Ag2TaNbO6 in R3, at 6 GPa by PBE0 → calculated minimum vertical band gap 3.647 eV